DFT results

At the HSE06 hybrid DFT level, rocksalt germanium monosulfide shows a theoretical band gap of 0.1 eV. As measured, GeS (B16, Pnma) has a band gap of 1.77 eV.